ordered Hf0.5Zr0.5S3 [Pm] / r2SCAN+D4 / formation enthalpy -1.42 eV per atom
Ti2Nb2C3 [R-3m] / r2SCAN meta-GGA / formation enthalpy -0.83 eV per atom
Ni2Pt7 [P-31m] / r2SCAN meta-GGA / formation enthalpy -0.09 eV per atom
löllingite (FeAs2) / r2SCAN meta-GGA / formation enthalpy -0.14 eV per atom; vs expt.: formation enthalpy = -44 kJ/mol (orthorhombic)
Sr7Sn3O2 [Cmmm] / r2SCAN meta-GGA / formation enthalpy -1.45 eV per atom
BaIn4Se7 [Pc] / r2SCAN+rVV10 / formation enthalpy -0.97 eV per atom
NaAs [P21/c] / r2SCAN meta-GGA / formation enthalpy -0.52 eV per atom; vs expt.: NaAs (P212121): formation enthalpy = -96.2 kJ/mol (single crystal, 298.15 K)
VAu5 [C2/m] / r2SCAN meta-GGA / formation enthalpy -0.04 eV per atom
Ga4As2O9 [Pbam] / r2SCAN meta-GGA / formation enthalpy -1.80 eV per atom
antifluorite Li2Se / r2SCAN meta-GGA / formation enthalpy -1.43 eV per atom; vs expt.: formation enthalpy = -417 kJ/mol, or -1.44 eV/atom (CaF2 structure (C1), 298 K)
InI2 [Pnna] / r2SCANh / formation enthalpy -0.66 eV per atom
Zn4BeS5 [I-4] / HSE06 hybrid DFT / formation enthalpy -1.00 eV per atom